Calculated properties

| compound | space group | system | method | remark | result |
|---|---|---|---|---|---|
| Ag7Al | Fm-3m | Ge substituting for Al, 1 in 4 | r²SCAN | - | lattice constant a 8.174 Å; mean distance from the doped site to its 12 nearest neighbours 2.916 Å; change in volume per atom 0.388 % |
| La4 Pd1 Rh1 | P4/mcc | (101) face, slab thickness = 9.5 Å | r2SCAN+SOC | - | work function 2.70 eV |
| Au1 Ca1 Pt1 Sr1 | - | thin (110)-oriented layer, ~8 Å thick, outermost Au replaced by Ag | LDA | - | calculated band gap 0.00 eV |
| Pt2 S2 Se4 Zr1 | Cm | ultrathin sheet, thickness 1 layer | sX-LDA | doubtful | ionization potential 6.11 eV |
| Ge1 Ni6 Te2 | I4mm | (100) face, slab thickness = 5.5 Å | HSE06 | doubtful: it includes the strain energy of another functional's geometry | surface energy 1.16 J/m² |
| Al1 La2 O6 Sc1 | P21/c | calcium-for-scandium substitution (CaSc), 1/4 substitution | HLE16 | - | largest spin moment on one atom 0.103 μB |
| Ni1 Pt1 W1 | I4mm | (100) face, slab thickness = 6.8 Å | PBEsol | - | surface energy 3.05 J/m² |
| In1 Mo1 O4 | I41md | - | MACE-MPA-0 (machine-learned potential) | - | elastic constant C44 62.44 GPa; highest zone-centre vibration of the computed cell 691.6 cm⁻¹; Poisson's ratio (Hill average) 0.348; longitudinal speed of sound in a polycrystal 6.622 km/s; transverse speed of sound in a polycrystal 3.199 km/s; elastic Debye temperature 459.5 K |
| RuPdAs | F-43m | (110) surface, 10.1 Å film | LDA | - | density of states within about 0.2 eV of the Fermi level 0.657 states/eV per atom |
| Cu6 La2 Sr1 | P6/mmm | (10-10) face, slab thickness = 19.1 Å | PBEsol | - | surface energy 1.27 J/m² |
| As1 Hf1 | Cmcm | (110) face, slab thickness = 10.0 Å | r2SCAN+SOC | - | work function 4.44 eV |
| K2OsBr6 | Fm-3m | S substituting for Br, 16.7% S | r²SCAN | - | reflectance at 589 nm 23.20 %; refractive index at 589 nm 2.398; refractive index at 193 nm 1.618; extinction coefficient at 193 nm 0.695 |